DFT results

Task: estimate the r²SCAN result for the (100) SrCo2GeN surface [#63] (t_film = 3.9 Å).
Answer: mean distance to the closest neighbouring atom 2.004 Å, slab thickness between the outermost nuclei 2.551 Å and shortest nearest-neighbor distance 1.666 Å

Task: estimate the r²SCAN-L result for the (110) surface of Sc3Ru2Ir [P4/mmm] (9.0 Å film) (remark: doubtful: it includes the strain energy of another functional's geometry).
Answer: specific surface energy 1.94 J/m^2

Q: What does GGA-PBEsol give for a carbon substitutional on boron in Mg2B [#164] (1/18 substitution)?
A: The D(E) averaged from about 0.4 eV below to about 0.4 eV above EF is 0.303 states/eV per atom.

Task: estimate the r²SCAN result for the (001) Ti2NbPt3 surface [#74] (t_film = 17.7 Å).
Answer: mean distance to the closest neighbouring atom 2.751 Å, slab thickness between the outermost nuclei 16.07 Å and shortest nearest-neighbor distance 2.706 Å

Task: estimate the GGA-PBEsol result for a neutral missing rhodium atom (next to 2 Ga, 8 Rh and 2 V) in VRh6Ga [#123] (32-atom host supercell).
Answer: D(E) averaged from about 0.4 eV below to about 0.4 eV above EF 0.949 states/eV per atom

Q: What does r²SCAN+rVV10 give for a sheet of WMoSTe3 [P21/m] (2 layers)?
A: The mean distance to the closest neighbouring atom is 2.563 Å, the out-of-plane distance between the outermost atoms is 10.66 Å and the mean layer spacing is 6.975 Å.

Task: estimate the r²SCAN+rVV10 result for the (100) Fe7Ir surface [#139] (t_film = 4.0 Å).
Answer: magnetic moment 2.68 μB/atom

Q: What does r²SCAN give for K2MgSnTe4 [#121]?
A: The ΔHf is -0.91 eV/atom.

Task: estimate the r²SCAN+rVV10 result for the (010) ordered Cd0.6Zn0.4Te surface [#8] (t_film = 4.5 Å) (remark: doubtful: it includes the strain energy of another functional's geometry).
Answer: specific surface energy 0.33 J/m^2

Task: estimate the GGA-PBEsol result for ordered Na0.5Li0.5O [#63].
Answer: effective mass of electrons 1.07 m_0

Q: What does PBEsol+D3 give for Ga7AlSe7S [P3m1]?
A: The calculated widest gap in the density of states around EF is 0.964 eV and the calculated gap between the highest occupied and lowest unoccupied levels is 0.964 eV.

Q: What does HSE06 give for a fluorine substitutional on oxygen (next to 2 Ta) in Ba3ScTa2O9 [#164] (1/18 substitution)?
A: The D(E) averaged from about 0.4 eV below to about 0.4 eV above EF is 0.217 states/eV per atom.

Task: estimate the MS1 result for a platinum substitutional on copper in LaCu2Zn2 [#139] (1/10 substitution).
Answer: D(E) averaged from about 0.4 eV below to about 0.4 eV above EF 0.593 states/eV per atom

Task: estimate the GGA-PBEsol result for Y2HfN3 [#139].
Answer: bulk modulus B 200 GPa

Q: What does PET-OMat-S (machine-learned potential) give for CaMgBi [#139]?
A: The bulk modulus B is 36 GPa.

Q: What does r²SCAN give for a gallium substitutional on tungsten in Ba3W2O9 [#167] (1/4 substitution)?
A: The calculated widest gap in the density of states around EF is 2.598 eV and the calculated gap between the highest occupied and lowest unoccupied levels is 1.018 eV.

Task: estimate the GGA-PBEsol result for In substituting for Sn in CrRh2Sn [I4/mmm] (1 in 8).
Answer: D(E) averaged from about 0.4 eV below to about 0.4 eV above EF 0.603 states/eV per atom, degree of spin polarisation around EF 0.76 %, net spin magnetic moment per cell 0.150 Bohr magnetons and highest spin moment of any atom 2.694 Bohr magnetons

Task: estimate the r²SCAN result for the (010) Zr4Co surface [#72] (t_film = 12.6 Å).
Answer: D(E) averaged from about 0.2 eV below to about 0.2 eV above EF 1.111 states/eV per atom

Task: estimate the r²SCAN result for a neutral hydrogen interstitial in Ti5B2Se [#140] (32-atom host supercell).
Answer: D(E) averaged from about 0.4 eV below to about 0.4 eV above EF 0.929 states/eV per atom

Task: estimate the LDA result for the (110) surface of Nb5Pd4Au [P4/mmm] (3.9 Å film).
Answer: D(E) averaged from about 0.2 eV below to about 0.2 eV above EF 1.215 states/eV per atom

Task: estimate the rVV10 result for SiBiTe3 [#148].
Answer: effective mass of electrons 0.10 m_0

Task: estimate the GGA-PBEsol result for a thin (110)-oriented layer of Ta5Mo4Co (≈9 Å thick, Co → Pt substitution at the outermost Co sites).
Answer: D(E) averaged from about 0.2 eV below to about 0.2 eV above EF 0.745 states/eV per atom

Q: What does HSE06 give for a silicon substitutional on thallium (6-fold site) in NaAgTl2F6 [#146] (1/6 substitution)?
A: The calculated widest gap in the density of states around EF is 1.223 eV, the calculated gap between the highest occupied and lowest unoccupied levels is 1.174 eV, the net spin magnetic moment per cell is 1 Bohr magnetons and the highest spin moment of any atom is 0.287 Bohr magnetons.

Task: estimate the MACE-MPA-0 (machine-learned potential) result for a neutral Si vacancy (site 11 of 11) in Sn2GeSi11 [Cm] (42-atom cell, from the pure elements).
Answer: E_f 2.50 eV